Simulation summary

Within rev-vdW-DF2, the reaction Br2* → 2 Br* on Mo/Si-terminated tetragonal MoSi2(110) (remark: this method missed its lab check; no saddle, as the path falls straight to the products; a reactant or product has no intact minimum) is found to have a peak energy of the proposed reaction pathway with respect to the gaseous reactant of -1.60 eV. Within optB88-vdW//rev-vdW-DF2, the reaction Co(iPr-amd)2* → Co(iPr-amd)* + iPr-amd* on Co/Si-terminated CoSi(100) precovered with 5.1 Cl per nm² (1.56 nm² cell, iPr-amd: N,N'-diisopropylacetamidinate) (remark: the same calculation in rev-vdW-DF2 missed its lab check on clean surfaces' barriers; the surface itself rearranges; the layer rearranges into a higher form than its reference, and a lower one may exist; a lower path may have been missed; no saddle was found on the path) is found to have a peak energy of the proposed reaction pathway with respect to the gaseous reactant of -0.81 eV. the reaction Mo(C6H6)2* → Mo(C6H6)* + C6H6* on Mo(321) precovered with 10.8 H per nm² (1.67 nm² cell) was studied in RPBE//rev-vdW-DF2 (remark: no saddle, and the path may rise further), where its peak energy of the proposed reaction pathway with respect to the gaseous reactant equals 0.16 eV. Al(CH3)3_ad → Al(CH3)2_ad + CH3_ad on Ti-precovered Al3Ti(110) (Al-term., 17.9 Ti_ad/nm²) (1.4 nm² cell) was studied in rev-vdW-DF2 (remark: this method missed its lab check on clean surfaces' barriers; the surface itself rearranges; the program warned about an electronic state; no saddle was found on the path), where its peak energy of the proposed reaction pathway with respect to the gaseous reactant equals -3.19 eV. Si3H8* dissociation into SiH3SiH2SiH2* and H* on Si-terminated NbSi2(10-12) with 6.5 preadsorbed Br atoms per nm² (1.53 nm² cell) was studied in r2SCAN+rVV10//rev-vdW-DF2 (remark: the same calculation in rev-vdW-DF2 missed its lab check on clean surfaces' barriers; the surface itself rearranges; the layer rearranges into a higher form than its reference, and a lower one may exist; the barrier may be far too high, as the top wasn't joined to the reactant; getting through the layer probably has a higher barrier; no saddle, as the path falls straight to the products), where its peak energy of the proposed reaction pathway with respect to the gaseous reactant equals 0.10 eV. Within optB88-vdW//rev-vdW-DF2, adsorbed Si2H6 → adsorbed SiH3SiH2 + adsorbed H on Ni/Si-terminated NiSi(111) bearing 1.3 iPr-amd ligands per nm² (1.54 nm² cell, iPr-amd: N,N'-diisopropylacetamidinate) (remark: the same calculation in rev-vdW-DF2 missed its lab check on clean surfaces' barriers; the layer rearranges into a higher form than its reference, and a lower one may exist; the barrier may be far too high, as the top wasn't joined to the reactant; any barrier to entering the layer is left out; no saddle, as the path falls straight to the products) is found to have a peak energy of the proposed reaction pathway with respect to the gaseous reactant of -0.10 eV. Within rev-vdW-DF2, the reaction TiBr4* → TiBr3* + Br* on Al-terminated γ-TiAl(110) precovered with 3.7 CH3CH(CH2)CH3 per nm² (1.37 nm² cell) (remark: this method missed its lab check on clean surfaces' barriers; the surface itself rearranges; the layer rearranges into a higher form than its reference, and a lower one may exist; may include a further rebuilding of the surface; getting through the layer probably has a higher barrier; no saddle, as the path falls straight to the products) is found to have a peak energy of the proposed reaction pathway with respect to the gaseous reactant of -0.40 eV. the reaction Ru(cymene)(chd)* → Ru(cyclo[CH2CHCHCHCHCH])(cymene)* + H* on Ru(10-15) precovered with 11.8 H per nm² (1.69 nm² cell, chd: 1,3-cyclohexadiene, cymene: p-cymene) was studied in RPBE//rev-vdW-DF2 (remark: no saddle, as the path falls straight to the products), where its peak energy of the proposed reaction pathway with respect to the gaseous reactant equals 0.66 eV.